DFT results

When KO3Ru [Pm-3m, No. 221] is calculated with LAK, the computed electronic band gap is 0.00 eV.

When BCCoSc [Pmm2, No. 25] (SL with (m, n) = (2, 2)) is calculated with DFT-PBEsol, the cell volume per atom is 10.7 Å³/atom.

We ran rev-vdW-DF2 on a sheet of PbSe2Zn (parallel-stacked bilayer with Se in the hollow position) and found that its DOS within ~0.2 eV of E_F is 0.387 states/eV per atom and its interlayer binding energy E_b of the two sheets is 0.478 J/m^2.

We ran r²SCAN+SOC on B2 HgNd (remark: doubtful: differences from other cells or methods may come from unequal k-meshes, smearings or other settings) and found that its magnetic moment per atom is 1.86 μ_B/atom.

When HfN2Nb4Zr [P2_1/m, No. 11] (SL with (m, n) = (2, 2)) is calculated with PET-OMAD-S (machine-learned potential), the formation enthalpy is -0.94 eV per atom.

We ran DFT-PBEsol on CoNiSi2 [Pmn21] (2 + 2 superlattice) and found that its cell volume per atom is 11.6 Å³/atom.

We ran PET-OMat-S (machine-learned potential) on AlCoSi [P4/nmm, No. 129] and found that its Hill shear modulus is 77.20 GPa, its Young's modulus (Voigt–Reuss–Hill average) is 196.5 GPa, its elastic stiffness c11 is 228.5 GPa, its elastic stiffness c12 is 69.26 GPa, its elastic stiffness c13 is 100.3 GPa and its elastic stiffness c33 is 329.9 GPa.

We ran rVV10 on a sheet of AlGaSSe (bilayer, parallel stacking, Se over Se) and found that its interlayer binding energy E_b of the two sheets is 0.288 J/m^2.